## the reaction Mo((CH3)3CN)2(N(CH3)2)2* → Mo((CH3)3CN)2(N(CH3)2)* + N(CH3)2* on Si-terminated tetragonal MoSi2(112)
r²SCAN+rVV10//rev-vdW-DF2 results
remark: the same calculation in rev-vdW-DF2 missed its lab check; the saddle has no imaginary mode on a rigid slab; the barrier may be too low, as DFT didn't follow the whole path
activation barrier from the adsorbed reactant: 0.36 eV
energy of the transition state relative to the gas-phase reactant: -3.11 eV

## SiH3(NiPr2) adsorbed on OH-terminated 4H-SiC(0001), with one OH on each top Si atom, molecularly adsorbed at 1.02 per nm²
RPBE-D3//r²SCAN+rVV10 results
remark: not checked against measurements; an idealized termination
adsorption energy (negative if bound): -0.51 eV

## polar o-phase (Pca21) HfO2 (010) film with 4 layers of metal ions and vacuum on both sides, P ∥ c, 2 × (O → 2 F) per face, 26 Å² cell
one-shot HSE06 on r²SCAN+rVV10 orbitals and geometries results
remark: not checked against measurements; it may have no barrier to the lower form; only metastable; the k-mesh can miss a band edge
ionisation energy (face with the higher vacuum level): 10.70 eV
ionisation energy (face with the lower vacuum level): 8.39 eV
electron affinity (face with the higher vacuum level): 4.70 eV
electron affinity (face with the lower vacuum level): 2.39 eV
calculated band gap (counting any surface states): 6.00 eV

## clean GaN(10-10), neutral Zn atom on Ga's site, 1.32 nm² cell
rev-vdW-DF2//r²SCAN+rVV10 results
remark: r2SCAN+rVV10 missed its lab check; a carrier lies partly on the slab's underside
segregation energy from the sixth atomic layer to the top atomic layer (negative if favourable): -0.86 eV
segregation energy from the sixth atomic layer to the second atomic layer (negative if favourable): 0.06 eV
segregation energy from the sixth atomic layer to the third atomic layer (negative if favourable): -0.29 eV
segregation energy from the sixth atomic layer to the fourth atomic layer (negative if favourable): -0.03 eV

## Tl2PdSe2 (Pbam, orthorhombic), geometry optimized at the r²SCAN level, axis convention c < a < b
PBEsol + Boltzmann transport with a constant mean free path results
remark: not checked against measurements; without dispersion, so weakly bound layers or chains may lie too far apart; it has a gap, or nearly one, in some functional, so may be no metal
transverse orbital magnetoresistance Δρ/ρ (averaged over three axes, with field times mean free path at 100 T nm): 2.4 %
transverse orbital magnetoresistance Δρ/ρ (averaged over three axes, with field times mean free path at 1000 T nm): 120 %
longitudinal orbital magnetoresistance Δρ/ρ (averaged over three axes, with field times mean free path at 100 T nm): 0.54 %
longitudinal orbital magnetoresistance Δρ/ρ (averaged over three axes, with field times mean free path at 1000 T nm): 9.0 %

## a-SiO2 (4.1 OH/nm²), reaction O-H* + Hf(NMe2)4 → O-Hf(NMe2)3* + HNMe2 (Hf(NMe2)4 = tetrakis(dimethylamido)hafnium) at a full inhibitor layer of acetic acid (bound by AcOH + OH* → C2H3O2* + H2O; 3.4 per nm²), 1.45 nm² supercell, gas pressure 10 Pa
transition-state theory on r²SCAN+rVV10 results
remark: not checked against measurements; from a constrained structure, not a true saddle; one patch of a glass that a learned potential made; the slab has a lower form; with estimated vibrations
log10 of the net rate per site in s⁻¹, ignoring competing reactions (150 °C): -6.8
log10 of the net rate per site in s⁻¹, ignoring competing reactions (250 °C): -6.5
log10 of the net rate per site in s⁻¹, ignoring competing reactions (350 °C): -6.3

## polar o-ZrO2 with 18.8% of the cations replaced by Ce, zero stress, single Zr26Ce6O64 SQS, single domain, axis 1 ∥ long axis, axis 3 ∥ P (fluorite reference)
r2SCAN results
remark: not checked against measurements
piezoelectric constant d33: -1.8 pm/V
piezoelectric constant d31: -2.6 pm/V
piezoelectric constant d32: -2.7 pm/V
piezoelectric constant d15: -2.4 pm/V
piezoelectric constant d24: 10.3 pm/V
piezoelectric constant d33,f of a clamped film (along c): -3.55 pm/V

## aqueous oxidation of the Ge-Si bond of GeH2(SiH3)-SiH3 (a cluster model of SiGe) by peracetic acid with HF, one-step oxidation by 1 molar preassociated etchant with 3 added explicit waters
ωB97M-V/SMD//B3LYP-D4 results
remark: this method missed its lab check
Gibbs energy of the reactant complex relative to the separated reactants (25 °C): 24.5 kJ/mol
Gibbs energy of the transition state relative to the separated reactants (Ge-O forms, Si-O forms, Ge-Si breaks, O-O breaks and 2 H transfers, 25 °C): 111.1 kJ/mol
Gibbs energy of the product complex relative to the separated reactants (25 °C): -403.4 kJ/mol

## sapphire (alumina), V(O)-C(Al) complex, charge +3, atom: O with 1 C at 1.29 Å and 2 Al at 2.00 to 2.01 Å, 1.3 Å from the defect
r²SCAN ΔSCF results
remark: such values missed their lab check
core-level O 1s binding-energy shift (relative to the perfect crystal): 3.53 eV
initial-state part of the O 1s shift (relative to the perfect crystal): 3.49 eV
final-state (screening) part of the O 1s shift (relative to the perfect crystal): 0.04 eV

## orthorhombic (Pca2_1) Hf0.5Zr0.5O2(111) ferroelectric capacitor with Ru(0001) electrodes at zero bias, 6-cation-layer ordered-alloy film, hcp Ru coherently strained to it, single domain, abrupt interfaces, cubic fluorite as the polarization reference, 1/2 O added at the top contact per cation of the outermost layer, polarized upward
LDA on r²SCAN+rVV10 geometries results
remark: not checked against measurements
out-of-plane electric field in the film (negative if it opposes the polarization): 3.3 MV/cm

## cyclo[CH(SiI3)CHCHCHCH]/NbSi2(10-12) adsorption system (Si-terminated surface)
r²SCAN+rVV10//rev-vdW-DF2 results
remark: the same calculation in rev-vdW-DF2 missed its lab check
adsorption energy (negative if bound): -1.73 eV
formation energy (against HI(g), SiH4(g), CH4(g) and H2(g)): 2.77 eV

## NH3* + O* → NH2* + OH* on Ru(0001) (5.9 O/nm² precoverage), A = 1.02 nm²
harmonic transition-state theory on RPBE//rev-vdW-DF2 results
log10 of the forward rate constant in s⁻¹ (200 °C, per site at unit coverages): -0.1
log10 of the forward rate constant in s⁻¹ (300 °C, per site at unit coverages): 2.2
log10 of the forward rate constant in s⁻¹ (400 °C, per site at unit coverages): 3.8
log10 of the backward rate constant in s⁻¹ (300 °C, per site at unit coverages): 9.3

## low-density amorphous InGaZnO4 (4.75 g/cm³), Zn atom (neighbours O at 1.89, 1.92, 1.99 and 2.14 Å; nearest metal Zn at 2.73 Å; 2.5 Å from the defect) at an O vacancy holding two H (charge +1; as two H on metals; the missing O was bonded to 1 In and 3 Zn; nearest metals Zn at 1.8 Å, In at 2.0 Å, Zn at 2.1 Å, Zn at 3.0 Å and Zn at 3.1 Å)
r2SCAN results
remark: a learned potential made the glass; the structure isn't a minimum in HSE06; the isotropic part lacks core polarization; this form is never the stable one in HSE06
isotropic ⁶⁷Zn hyperfine coupling: -9.4 MHz
principal ⁶⁷Zn hyperfine value (smallest in size): -8.4 MHz
principal ⁶⁷Zn hyperfine value (middle in size): -9.1 MHz
principal ⁶⁷Zn hyperfine value (largest in size): -10.6 MHz

## amorphous In-Ga-Zn-O (In:Ga:Zn = 1:1:4), O atom (bonded to 1 In, 1 Ga and 1 Zn at 1.81 to 2.14 Å), undefected host, quenched structure no. 3
r2SCAN results
remark: such values missed their lab check; a learned potential made the glass
quadrupole coupling C_Q of ¹⁷O: 5.13 MHz
field-gradient asymmetry η: 0.47

## the reaction OSiO* → SiO* + O* on Si-terminated C54-TiSi2(111)
harmonic transition-state theory on rev-vdW-DF2 results
remark: this method missed its lab check on barriers; the surface itself rearranges
log10 of the forward rate constant in s⁻¹ (200 °C): 7.4
log10 of the forward rate constant in s⁻¹ (300 °C): 8.4
log10 of the forward rate constant in s⁻¹ (400 °C): 9.1

## gas-phase dissociative ionization e⁻ + NbMe4 → NbMe3 + CH3⁺ + 2 e⁻
ωB97M-V//ωB97X-D3(BJ) results
remark: not checked against measurements
thermochemical threshold energy at 0 K: 12.65 eV